Calculations on H at the coincidence interface of Al(111) with Al2-terminated α-Al2O3(0001) (one solute atom per 0.83 nm², matched at 3:1 surface cells, rotated by 30°, Al2O3 strained by 2.8% and 2.8%) with r²SCAN (remark: not checked against measurements; an idealized interface, with no sites tried inside the Al2O3; the interface's composition is only metastable; the fracture surfaces are metastable; may not be fully relaxed; the host has moments that may be an artifact; the conductor would break within itself first) yield a free-surface segregation energy (interstitial, bulk Al reference, solute on the Al2O3 fracture face, negative = binding) of -1.88 eV. With r²SCAN, we obtain for an O atom (bonded to 3 In; to 4 In without the defect; 3.79 Å from the defect) at an O vacancy (charge +2; the missing O was bonded to 2 In and 2 Zn; nearest metals Zn at 2.0 Å, In at 2.4 Å, In at 2.4 Å, Zn at 3.0 Å and Ga at 3.4 Å) in amorphous In-Ga-Zn oxide (In:Ga:Zn = 1:1:2) (remark: such values missed their lab check; a learned potential made the glass; includes a lasting rearrangement of the glass) a ¹⁷O quadrupole coupling constant (C_Q) of 4.55 MHz and a quadrupolar asymmetry parameter ηQ of 0.07. With rev-vdW-DF2 on r2SCAN+rVV10 geometries, we obtain for one NO molecule on free-standing monolayer h-BN with a triangular nine-atom hole (six B and three N) whose 9 rim atoms each carry one H (remark: r2SCAN+rVV10 missed its lab check on the few such cases measured) an adsorption energy (in its physisorption well on the way out, negative if bound) of -0.235 eV and an adsorption energy (in its physisorption well on the way in, negative if bound) of -0.182 eV. With r2SCAN+rVV10, we obtain for the etch step *Cu + *H → CuH(g) (the Cu is an adatom, and takes H from the terrace) on Cu(111) with 1.1×10¹⁴ H/cm² on its terrace (0.88 nm² cell) (remark: not checked against measurements; the product is barely a minimum) an energy of reaction to the adsorbed products, desorption energy not included of 0.21 eV and an energy change on desorption of the gaseous product of 2.64 eV. Calculations on a hydrogen interstitial defect in beta-Ga2O3 (space group C2/m) (with the pure elements as reservoirs) with r2SCAN with HSE06 band edges (remark: a lower state may be missing; not checked against measurements) yield an energy of defect formation with the Fermi level at the gap centre of -0.83 eV and a preferred defect charge q with the electron chemical potential at mid-gap of 1 e. With HSE06-D3(BJ)//r2SCAN+rVV10 with a ωB97M-V cluster correction, we obtain for the etch step (*Si)3SiF + MeOH(g) → (*Si)3Si(OCH3) + HF(g) (MeOH replacing F) on Si(111) surface with each topmost Si atom bonded to one F atom (1.15 nm² cell) (remark: not checked against measurements) a reactant adsorption energy (negative if bound) of -0.32 eV, a ΔE_rxn with reactants and products at infinite separation of 0.08 eV, a ΔE (separated reactants → adsorbed products) of -0.06 eV and an E_des of the gaseous product of 0.14 eV. With rev-vdW-DF2, we obtain for In single atom on defective free-standing 1H-TaS2 monolayer with one missing Ta atom (remark: the same calculation in r2SCAN+rVV10 missed its lab check; the highest hop lies on one face, not in the crossing) an ETS (through-sheet penetration, free atom = 0) of -2.71 eV, a relative energy of the pass-through transition state (zero: In atom in its bulk) of -0.28 eV and a transition-state energy for passing through the sheet, relative to an adatom on the pristine sheet of 0.48 eV. Calculations on gaseous Ni(MeCp)⁺ (triplet, cation of: (methylcyclopentadienyl)nickel) with PBE0-D3(BJ)//ωB97X-D3(BJ) (remark: the singlet is spin-contaminated, so the true gap is probably about twice this; a ground state's spin is unsure) yield a singlet–triplet electronic energy gap (ES − ET) of 0.34 eV. Calculations on a Ga atom (bonded to 4 O; 2.75 Å from the defect) at an O vacancy holding one H (charge +1; as H on metal; the missing O was bonded to 1 In and 3 Ga; nearest metals Ga at 1.8 Å, In at 2.0 Å, Ga at 2.5 Å, Ga at 2.7 Å and Ga at 3.0 Å) in amorphous In-Ga oxide (In:Ga = 1:1) with r²SCAN (remark: not checked against measurements; a learned potential made the glass; without the cell's charged background, about 0.2 eV higher per unit of positive charge; with the core hole its sign may differ) yield a Ga 1s binding energy shift in the initial-state approximation, relative to the Ga mean in the pristine film of 0.22 eV and a ΔEB(Ga 1s, initial state) with respect to the same site in the defect-free cell of 0.06 eV. With binary-encounter-Bethe (BEB) theory on Hartree-Fock orbitals with an ωB97M-V threshold, we obtain for gaseous SbCl2(SMe) (name: dichloro(methanethiolato)antimony) (remark: not checked against measurements) a Maxwellian-averaged ionization rate coefficient at an electron temperature of 2 eV of 5.7e-16 m³/s, a Maxwellian-averaged ionization rate coefficient at an electron temperature of 3 eV of 4.4e-15 m³/s, a Maxwellian-averaged ionization rate coefficient at an electron temperature of 5 eV of 2.7e-14 m³/s and a Maxwellian-averaged ionization rate coefficient at an electron temperature of 10 eV of 1.3e-13 m³/s. Calculations on Mg/O co-substituted B1-Al0.67Sc0.33N (Mg on 2.08% of cation sites, O on 2.08% of anion sites) (stress-free, one quasi-random Al31Sc16MgN47O cell) with GGA-PBEsol (remark: not checked against measurements) yield a cell parameter a of 4.216 Å. With ωB97X-D3(BJ), we obtain for gaseous ZrCl4(NMe3)⁻ (doublet, anion of: tetrachloro(trimethylamine)zirconium) a net atomic charge of zirconium in the Hirshfeld scheme of 0.34 e, a minimum Hirshfeld atomic charge q(Cl) of -0.39 e, a highest net charge on an individual chlorine atom from Hirshfeld population analysis of -0.31 e, a Hirshfeld charge on the trimethylamine ligand of 0.01 e, a Hirshfeld spin population on the Zr atom of 0.79 and a minimum stockholder (Hirshfeld) spin population at an individual Cl atom of 0.02. With PBE0-D3(BJ)//ωB97X-D3(BJ), we obtain for the gas-phase dissociation ZrMeF2 → ZrF2 + CH3 (remark: not checked against measurements; a ground state's spin is unsure) a bond dissociation energy at 0 K of 3.15 eV. With PBEsol (partly with r2SCAN force constants) + T-matrix and Boltzmann transport, we obtain for a tellurium substitutional in diamond (C) (charge -1, 1 unpaired electron, Te relaxed off the site, no free-carrier scattering, 1e20 defects/cm³) (remark: the same calculation in r2SCAN missed its lab check on dopants that give free carriers; leaves out scattering by the defect's spin or reorientation; from a small supercell, whose images affect the defect strongly) a mean defect scattering rate of 4 THz phonons of 16 ns⁻¹, a mean defect scattering rate of 6 THz phonons of 220 ns⁻¹, a mean defect scattering rate of 8 THz phonons of 480 ns⁻¹, a mean defect scattering rate of 12 THz phonons of 160 ns⁻¹, a mean defect scattering rate of 16 THz phonons of 220 ns⁻¹ and a mean defect scattering rate of 24 THz phonons of 200 ns⁻¹. Calculations on an N atom (in C8H20N2Si; bonded to H, C and Si, and to Ru of the surface) of reacted SiH2(NHtBu)2 (split into C8H21N2Si (on Ru) and H (on Ru)) on Ru(0001) (clean surface) (coverage 0.63 per nm²) with RPBE ΔSCF on r2SCAN+rVV10 geometries (remark: not checked against measurements; other products may be lower) yield a core-level N 1s binding-energy shift (relative to N bonded to H, C and Si in gaseous SiH2(NHtBu)2, after adding the adsorbate-free surface's work function) of -0.13 eV. With r²SCAN, we obtain for missing O atom with F added, near the boundary of amorphous HfO2 on amorphous In2O3 (2.4 Å into the amorphous In2O3 from interface 1) (remark: one site in one model; shallow levels aren't counted) a Fermi-level-independent charge state in the band gap of amorphous In2O3 of 1 e. With r2SCAN+rVV10, we obtain for a loss peak (mostly the O-H stretch of OH bonded to two Al; the higher in wavenumber of 2 such) in the infrared difference spectrum (after less before, reacting groups only, field normal to the surface, 20 cm-1 line width) of the step O-H* + MoOCl4 → O-MoOCl3* + HCl on hydroxylated α-Al2O3(0001), with 15.3 bridging OH per nm² (1.4 nm² cell) (remark: not checked against measurements; the product may have lower forms) an IR intensity loss per cell (equivalent single line of the same peak height) of 25 km/mol. With r2SCAN+rVV10, we obtain for rutile TiO2 with 5 Zr for Ti in 8 formula units (one quasi-random cell, stress-free, space group Imm2) (remark: not checked against measurements) an effective coordination number of Zr of 6, a maximum displacement of zirconium atoms from their ideal sites of 0.05 Å and a maximum displacement of oxygen atoms from their ideal sites of 0.15 Å. With r2SCAN with half a core hole, we obtain for an O atom (neighbours Ga at 1.87 Å (which has 4 O), In at 2.02 Å (4 O), Zn at 2.17 Å (4 O); 1.84 Å from the defect) at an O vacancy (charge +2; the missing O was bonded to 1 In, 2 Ga and 1 Zn; nearest metals Ga at 1.9 Å, Ga at 2.0 Å, Zn at 2.1 Å, In at 2.5 Å and Zn at 3.7 Å) in a-InGaZnO4 at a low density of 5.24 g/cm³ (1 eV broadening, energy scale calibrated to ZnO's measured peak) (remark: such values missed their lab check; a learned potential made the glass; includes a lasting rearrangement of the glass) an oxygen K-edge XAS onset (0.25 Mb cross-section threshold) of 530.61 eV, an E_centroid (O K-edge XAS, 528–548 eV) of 538.53 eV, a location of the 1st of 3 maxima in the O K-edge absorption cross-section of 532.9 eV, an O K-edge absorption peak energy (2nd of 3 peaks) of 535.9 eV and an energy position of peak 3 of 3 in the O K-edge absorption spectrum of 537.3 eV. Calculations on a capacitor at V = 0 (film: wurtzite Al0.67Sc0.33N (0001), both electrodes: NiSi2 (111) with Si termination) (8 cation planes thick, ordered alloy with zigzag chains of the rarer cation, fluorite-type NiSi2 strained to fit the film, abrupt single-domain model) with RPBE on r2SCAN+rVV10 geometries (remark: the same calculation in r2SCAN+rVV10 missed its lab check; includes any change in the interface's bonding) yield a ΔΦB for electrons (P away from electrode − P toward electrode) of -0.10 eV. Calculations on an ordered monolayer of the sulfonic acid C10H5F17O3S (R-SO3H → RSO3* + H*, R = 1H,1H,2H,2H-perfluorodecyl, H* on a surface anion) on bare (111)-oriented Cu2O surface with r2SCAN+rVV10 on rev-vdW-DF2 geometries (remark: this kind of calculation missed its lab check; a non-stoichiometric surface may be more stable; at one density or more, includes a rearrangement of the surface) yield a packing density with the lowest energy per molecule among 1.61, 2.15 and 3.23 of 3.23 molecules/nm². Calculations on aqueous SiH-H on an edge of a ten-atom cage cut from silicon and capped with H, as on a (100) face (before any attack on the bond shown by the dash) with B3LYP-D4/C-PCM yield a Si–H distance to the leaving group of 1.490 Å. With ωB97M-V/SMD//B3LYP-D4, we obtain for Zr–O bond cleavage in Zr(OH)2F-OZr(OH)3 (a cluster model of ZrO2) by F⁻ in aqueous solution (3 further explicit waters, etchant at 1 mol/L, a path on which the metal first binds the new group) (remark: this method missed its lab check; includes the metal's uptake of water; the metal may hold too few waters; forms with a further bridge, which can be much lower, were left out) a Gibbs energy change ΔG for forming the prereaction complex from the separated reactants at 25 °C of -36.1 kJ mol⁻¹, an activation free energy ΔG‡ from the isolated reactants to TS1 at 25 °C (H transfer with formation of the Zr-F bond) of -23.3 kJ mol⁻¹, a Gibbs energy with respect to the infinitely separated reactants of the intermediate with the bond intact and a new group other than water coordinated to the metal at 25 °C of -117.0 kJ mol⁻¹, a ΔG‡(TS2) with respect to the separated reactants for Zr–O bond scission at 25 °C of -60.5 kJ mol⁻¹ and a free energy of the product complex with respect to the isolated reactants at 25 °C of -69.3 kJ mol⁻¹. With RPBE//rev-vdW-DF2, we obtain for an adlayer of Cp on Ni-terminated δ-Ni2Si(100) (axes b < a < c) (1.57 nm² cell) (remark: not checked against measurements; at best metastable in rev-vdW-DF2; a forced packing, past saturation) a mean formation energy per adsorbate at 5.1 per nm², against CH4(g) and H2(g) of 7.65 eV. Calculations on a nitrogen-for-oxygen substitution in tetragonal rutile SnO2 (in its lowest form at each charge) with r²SCAN (remark: not checked against measurements) yield a relaxation volume for q = -1, EF at the VBM of 3.6 Å3, a relaxation volume in charge state -1 with the Fermi level at the conduction band minimum of -4.9 Å3, a change in formation energy per unit tensile biaxial strain in the (001) plane for charge state -1 with the Fermi level at the valence band maximum of -56 meV/% and a strain derivative of the defect formation energy under uniaxial tension along [100], charge state -1, Fermi level at the VBM of -11 meV/%. With r²SCAN, we obtain for a Zn atom (bonded to 4 O; to 3 O without the defect; 2.52 Å from the defect) at interstitial H (charge -1; as a hydroxyl; nearest metals Zn at 2.3 Å, Zn at 2.4 Å, Ga at 2.5 Å, Zn at 2.5 Å and Zn at 2.6 Å) in amorphous ternary oxide containing gallium and zinc in a mole ratio of 1 to 5 (remark: not checked against measurements; a learned potential made the glass; it may ionize in a larger cell; metals trap two of the electrons, and in HSE06 such forms are almost never as stable as charge +1; includes a lasting rearrangement of the glass; without the cell's charged background, about 0.2 eV higher per unit of positive charge; with the core hole its sign may differ) a Zn 1s binding energy shift in the initial-state approximation, relative to the Zn mean in the pristine film of 0.23 eV and a ΔEB(Zn 1s, initial state) with respect to the same site in the defect-free cell of -0.43 eV. Calculations on a Ga atom (bonded to 5 O at 1.88 to 1.97 Å) in In-Ga-Zn oxide (amorphous, 1:3:2 metal atomic ratio) (defect-free, quenched sample 5) with LAK on r2SCAN geometries (remark: such values missed their lab check; a learned potential made the glass) yield a C_Q(⁷¹Ga) of 11.3 MHz. With r²SCAN, we obtain for a Zn atom (with a share of the trapped electrons; neighbours O at 2.02, 2.07 and 2.08 Å; nearest metal Zn at 2.51 Å; 1.6 Å from the defect) at an O vacancy (charge 0; the missing O was bonded to 2 In and 2 Zn; nearest metals Zn at 1.6 Å, Zn at 1.7 Å, In at 1.9 Å, In at 2.6 Å and Ga at 3.4 Å) in amorphous In-Ga-Zn oxide (In:Ga:Zn = 2:1:2) (remark: such values missed their lab check; a learned potential made the glass) a C_Q(⁶⁷Zn) of 18.7 MHz and a quadrupolar asymmetry parameter ηQ of 0.23. With RPBE//rev-vdW-DF2, we obtain for the reaction cyclo[CH2CH2CH2CH2CH2CH]* → cyclo[CH2CH2CH2CH2CHCH]* + H* on Si-terminated TiSi(210) (axes b < c < a) (remark: not checked against measurements) a reaction energy relative to isolated adsorbed species, without coadsorbate interactions of 0.17 eV. With B3LYP-D4/C-PCM with 12 explicit outer waters, we obtain for [Ag(SO4)(H2O)3]⁻ in aqueous solution (tetrahedral, singlet, ligand bound by 1 sulfuryl O; ligand, in any protonation state: sulfate) a mean bond length from Ag to the ligand's sulfuryl O of 2.463 Å, a ⟨r(Ag–OH2)⟩ of 2.423 Å, a number of solute–outer water hydrogen bonds with the solute as donor of 4 and a no. of H-bonds accepted from outer H₂O of 6. Calculations on Li vacancy in LiAl (space group Fd-3m) with r2SCAN + defect scattering theory (remark: not checked against measurements; may not be converged with the cell's size) yield a residual resistivity increase per at.% of defects, dilute limit of 4.73 μΩ cm per at.%. With PBEsol + harmonic transition-state theory on rescaled r2SCAN geometries and vibrations, we obtain for diffusion of interstitial helium in TaN (space group P-6m2) (in the slowest direction, within the (001) plane) (remark: not checked against measurements; most of the impurity would be trapped at vacancies, so a measured diffusivity would be lower) a log10 of the diffusion coefficient in m²/s at 100 °C of -39.8, a log10 of the diffusion coefficient in m²/s at 400 °C of -24.5, a log10 of the diffusion coefficient in m²/s at 800 °C of -17.3, an Arrhenius activation energy Ea of diffusion at 400 °C of 2.55 eV and a log10 of the diffusion pre-exponential factor D0 (m²/s) at 400 °C of -5.3.